DFT results

fluorinated beta-Ga2O3(010), 11.6 F/nm², ligand transfer F* + CH3OH → OCH3* + HF, which hands OCH3 to a top Ga atom (originally bonded to 3 F and 2 O), 1.37 nm² surface cell by r2SCAN+rVV10 (remark: the surface is metastable, as it has a lower form) → Bader charge of the reacting F atom at the transition state -0.72 e, Bader charge of the reacting H atom at the transition state 0.75 e, Bader charge of the reacting O atom at the transition state -1.19 e